First-principles data

DFT (r2SCAN) predicts that Li₃Ge₂Si₄N₉ in Cm, No. 8 has a shear modulus of 115 GPa and a Young's modulus of 277 GPa. DFT-PBE gives Pd₂V in Immm, No. 71 a shear modulus of 78 GPa and a Young's modulus of 207 GPa. DFT (r2SCAN) predicts that Be₄CrV in P3̄m1, No. 164 has a shear modulus of 152 GPa and a Young's modulus of 326 GPa. DFT (r2SCAN) predicts that chalcopyrite AlCuSe₂ has a shear modulus of 32 GPa and a Young's modulus of 83 GPa. DFT (r2SCAN) predicts that SnAu₂Hf₂ in P4₂/mnm, No. 136 has a shear modulus of 39 GPa and a Young's modulus of 106 GPa. DFT-PBE gives spinel Sn₃N₄ a shear modulus of 94 GPa and a Young's modulus of 236 GPa. As measured, Sn3N4 (Fd-3m) has a shear modulus of 64 GPa (γ, spinel, nanoindentation). DFT (r2SCAN) predicts that Lu2Pd2Sn in P4/mbm has a shear modulus of 31 GPa and a Young's modulus of 84 GPa. DFT (r2SCAN) gives OsSbTe in P21/c a shear modulus of 87 GPa and a Young's modulus of 212 GPa. DFT (r2SCAN) gives LiPt in P-6m2 a shear modulus of 56 GPa and a Young's modulus of 145 GPa. DFT (r2SCAN) gives In₃Zr₂Sc₃ in P6₃/mcm, No. 193 a shear modulus of 40 GPa and a Young's modulus of 103 GPa. DFT (r2SCAN) predicts that Na2La2Ti3O10 in I4/mmm has a shear modulus of 70 GPa and a Young's modulus of 181 GPa. r2SCAN+rVV10 gives KIrS2 in P63/mmc a shear modulus of 44 GPa and a Young's modulus of 112 GPa.